formula & symmetry & case & method & result \\
\hline
HfTa2MoC3 & R3m & Nb substituting for Ta (site 1 of 2), 1 in 8 & PET-OMat-S (machine-learned potential) & ΔE_sub 0.2 eV \\
Hf2Si2Ti & No. 127 & (1 0 1) face, 11.3 Å thick & hybrid DFT (HSE06) & computed electronic band gap 0.0 eV \\